First-principles data

The H_i–N_O pair in monoclinic gallium(III) oxide (charge +1, spin 1/2, on the O site with 3 Ga at a mean 1.87 Å, about C1 symmetry, nucleus: Ga with 4 O at 1.81 to 1.88 Å, 3.4 Å from the atom with the most spin) was studied in r2SCAN on HSE06 geometries (remark: this charge is never the stable one; the isotropic part lacks core polarization; in a test radical the isotropic part was over 25% off the all-electron value), where its A_iso(⁶⁹Ga) equals -8.28 MHz and its Ga-69 dipolar hyperfine constant A_dip (A∥ = A_iso + 2A_dip) equals 0.42 MHz.

Within HSE06, a Ni_i center in GaN (gallium(III) nitride) (charge +1, spin 1/2, about Cs symmetry, nucleus: Ga with 4 N at 1.90 to 2.10 Å and 1 Ni at 2.31 Å, 2.31 Å from the atom with the most spin, mean of 2 alike) (remark: the isotropic part lacks core polarization) is found to have an A_iso(⁶⁹Ga) of -33.9 MHz and a Ga-69 dipolar hyperfine constant A_dip (A∥ = A_iso + 2A_dip) of 2.95 MHz.

Within PBEsol on HSE06 geometries, an Ir_Ga center in InGaZnO4 (IGZO) (P2/m, #10) (Ga and Zn ordered in rows, charge +1, spin 1/2, about Cs symmetry, nucleus: Ga with 5 O at 1.85 to 2.20 Å, 3.43 Å from the atom with the most spin, mean of 2 alike) (remark: the isotropic part lacks core polarization) is found to have an A_iso(⁶⁹Ga) of 126 MHz and a Ga-69 dipolar hyperfine constant A_dip (A∥ = A_iso + 2A_dip) of 6.66 MHz.